Calculated properties

[DFT-r2SCAN] Hf at the Σ5 (210)[001] symmetric tilt grain boundary in fcc Rh, substituting on the most compressed Rh site, one solute atom per 0.81 nm² (remark: this method missed its lab check): segregation energy from a substitutional site in bulk Rh (negative if bound) = -0.16 eV
[DFT-r2SCAN] Ge at the Rh(111)/β-Si3N4(0001) coincidence interface, one solute atom per 1.56 nm², matched at 25:3 surface cells, rotated by 30°, Si3N4 strained by 2% and 2% (remark: not checked against measurements; an idealized interface, with no sites tried inside the Si3N4): segregation energy from a substitutional site in bulk Rh (negative if bound) (most stable site) = -0.89 eV